1. AgSr3F7 (Cmcm): DFT (r2SCAN) EFG V_zz (Ag) 10.5 ×10²¹ V/m², electric field gradient asymmetry η at the silver nucleus 0.85
2. ScAg2Al (P63/mmc): DFT (r2SCAN) average volume of scandium atoms by Bader partitioning 12.0 Å³, average volume of silver atoms by Bader partitioning 24.4 Å³, average volume of aluminum atoms by Bader partitioning 13.6 Å³
3. Sm2Zn(SO4)2(TeO3)2 (P-1): DFT (r2SCAN) (remark: 4f levels left out) ΔE_hull 0.0 meV per atom, ρ_calc 5.10 g/cc, formation energy with SOC -2.064 eV atom⁻¹
4. PtNiSc2 (P4/mmm): DFT (r2SCAN) average volume of scandium atoms by Bader partitioning 10.5 Å³, average volume of nickel atoms by Bader partitioning 19.9 Å³, average volume of platinum atoms by Bader partitioning 26.2 Å³
5. K2Co(SeO4)2·2H2O (P-1): r2SCAN+U number of 4p electrons per selenium atom in filled states 1.4, occupied Se 4p band centre relative to the VBM -5.83 eV, number of 2p electrons per oxygen atom in filled states 5.0, occupied O 2p band centre relative to the VBM -3.08 eV
6. PtCo8Nb3 (P3m1): DFT (r2SCAN) N(E_F) including spin-orbit coupling 0.97 per eV per atom, SOC-corrected cohesive energy 5.25 eV atom⁻¹
7. AlZn4Cu3Ca2 (P-4m2): DFT (r2SCAN) Ca 3d projected DOS at the Fermi level (states/eV per Ca atom) 0.61, Cu 3d projected DOS at the Fermi level (states/eV per Cu atom) 0.084, Zn 3d projected DOS at the Fermi level (states/eV per Zn atom) 0.010, Al 3p projected DOS at the Fermi level (states/eV per Al atom) 0.69
8. HfCrSr2O6 (I4/m): r2SCAN+U formation energy from the elements -3.17 eV atom⁻¹
9. SnAgF6 (P-1): DFT (r2SCAN) stiffness matrix element C11 46.7 GPa, stiffness matrix element C12 3.3 GPa, stiffness matrix element C13 25.0 GPa, stiffness matrix element C22 32.4 GPa, stiffness matrix element C23 19.4 GPa, stiffness matrix element C33 59.2 GPa
10. DyPdAs (Pnma): DFT (r2SCAN) E_F-referenced center of mass of the occupied As 4p partial DOS -3.90 eV
11. KNaCrO4 (P3m1): DFT (r2SCAN) number of 3p electrons per potassium atom in filled states 6.0, occupied K 3p band centre relative to the VBM -10.91 eV, number of 3d electrons per chromium atom in filled states 3.9, occupied Cr 3d band centre relative to the VBM -3.37 eV, number of 2p electrons per oxygen atom in filled states 4.8, occupied O 2p band centre relative to the VBM -1.74 eV
12. ZrSe2 (P-6m2): r2SCAN+rVV10 energy separation between the two highest valence bands 0.00 eV